* a-HfO$_{2}$ with an OH site density of 6.7 sites/nm², reaction O-H* + Hf(NMe2)4 → O-Hf(NMe2)3* + HNMe2 (Hf(NMe2)4 = tetrakis(dimethylamido)hafnium) at a full inhibitor layer of dichlorodimethylsilane (bound by SiMe2Cl2 + H* → SiC2H6Cl* + HCl; 3.3 per nm²), at a gas pressure of 10 Pa, in a 1.19 nm² simulation cell: transition-state theory on HSE06-D3(BJ)//r2SCAN+rVV10 (remark: not checked against measurements; one patch of a glass that a learned potential made; with estimated vibrations) log10 k$_{fwd}$ (k$_{fwd}$ in s⁻¹, adsorbed reactant) at 250 °C -14.8